[HSE12s] hexagonal tungsten monocarbide (space group P-6m2), uniaxial strain ε = -3% along [11-20]: mean density of states in a window of roughly ±0.2 eV centred on EF = 0.091 states/eV per atom, ΔE vs. the undeformed cell = 22.72 meV per atom, σ_uniaxial (tensile > 0) = -24.50 GPa
[DFT-r2SCAN] ZrRu2N (space group P4/nmm): magnetization M = 0.32 Bohr magnetons per atom